First-principles data

crystal, symmetry, functional, density of states within about 0.2 eV of the Fermi level [states/eV per atom]
MgIn2As2, R-3m, DFT (r2SCAN), 0.073